Compound	Theory	Remark	Segregation energy relative to the most stable site in bulk Ru (negative = favourable) [eV]
Ir diffusion along the (10-11)[1-210] symmetric tilt grain boundary in hcp Ru	DFT-PBEsol	the same calculation in r2SCAN missed its lab check	-0.01